First-principles data

compound & system & method & remark & result \\
\hline
gaseous Co(O2CH)2 & name: bis(formato)cobalt & binary-encounter-Bethe (BEB) theory on G0W0 levels//ωB97X-D3(BJ) & not checked against measurements & total electron-impact ionization cross section at 12 eV 0.0727 Å²; total electron-impact ionization cross section at 15 eV 0.979 Å²; total electron-impact ionization cross section at 20 eV 3.14 Å²; total electron-impact ionization cross section at 30 eV 7.00 Å²; total electron-impact ionization cross section at 50 eV 11.0 Å²; total electron-impact ionization cross section at 70 eV 12.5 Å² \\
gaseous HfCl4(OH2) & name: aquatetrachlorohafnium & binary-encounter-Bethe (BEB) theory on G0W0 levels//ωB97X-D3(BJ) & not checked against measurements & total electron-impact ionization cross section at 12 eV 0.128 Å²; total electron-impact ionization cross section at 15 eV 2.81 Å²; total electron-impact ionization cross section at 20 eV 7.75 Å²; total electron-impact ionization cross section at 30 eV 14.2 Å²; total electron-impact ionization cross section at 50 eV 19.2 Å²; total electron-impact ionization cross section at 70 eV 20.1 Å² \\
gaseous CoHCl2 & name: dichlorohydridocobalt & binary-encounter-Bethe (BEB) theory on Hartree-Fock orbitals with an ωB97M-V threshold & not checked against measurements & total electron-impact ionization cross section at 12 eV 0.0762 Å² \\
gaseous InCl2(NH2) & name: amidodichloroindium & binary-encounter-Bethe (BEB) theory on G0W0 levels//ωB97X-D3(BJ) & not checked against measurements & total electron-impact ionization cross section at 12 eV 0.252 Å²; total electron-impact ionization cross section at 15 eV 2.09 Å²; total electron-impact ionization cross section at 20 eV 5.19 Å²; total electron-impact ionization cross section at 30 eV 9.26 Å²; total electron-impact ionization cross section at 50 eV 12.7 Å²; total electron-impact ionization cross section at 70 eV 13.4 Å² \\
gaseous TaClBr4 & name: tetrabromochlorotantalum & binary-encounter-Bethe (BEB) theory on G0W0 levels//ωB97X-D3(BJ) & not checked against measurements & total electron-impact ionization cross section at 12 eV 1.02 Å²; total electron-impact ionization cross section at 15 eV 5.07 Å²; total electron-impact ionization cross section at 20 eV 11.6 Å²; total electron-impact ionization cross section at 30 eV 19.3 Å²; total electron-impact ionization cross section at 50 eV 24.4 Å²; total electron-impact ionization cross section at 70 eV 24.8 Å² \\
gaseous TiMeCl3 & name: trichloro(methyl)titanium & binary-encounter-Bethe (BEB) theory on G0W0 levels//ωB97X-D3(BJ) & not checked against measurements & total electron-impact ionization cross section at 12 eV 0.0956 Å²; total electron-impact ionization cross section at 15 eV 2.11 Å²; total electron-impact ionization cross section at 20 eV 6.31 Å²; total electron-impact ionization cross section at 30 eV 11.8 Å²; total electron-impact ionization cross section at 50 eV 16.0 Å²; total electron-impact ionization cross section at 70 eV 16.7 Å² \\
gaseous NbO2Cl & name: chlorodioxoniobium & binary-encounter-Bethe (BEB) theory on G0W0 levels//ωB97X-D3(BJ) & not checked against measurements & total electron-impact ionization cross section at 12 eV 0.0699 Å²; total electron-impact ionization cross section at 15 eV 1.31 Å²; total electron-impact ionization cross section at 20 eV 3.81 Å²; total electron-impact ionization cross section at 30 eV 7.10 Å²; total electron-impact ionization cross section at 50 eV 9.97 Å²; total electron-impact ionization cross section at 70 eV 10.8 Å² \\
gaseous AlMe2(OCH2CF3) & name: dimethyl(2,2,2-trifluoroethoxo)aluminium & binary-encounter-Bethe (BEB) theory on G0W0 levels//ωB97X-D3(BJ) & not checked against measurements & total electron-impact ionization cross section at 12 eV 0.271 Å²; total electron-impact ionization cross section at 15 eV 1.48 Å²; total electron-impact ionization cross section at 20 eV 4.97 Å²; total electron-impact ionization cross section at 30 eV 10.8 Å²; total electron-impact ionization cross section at 50 eV 16.2 Å²; total electron-impact ionization cross section at 70 eV 17.8 Å² \\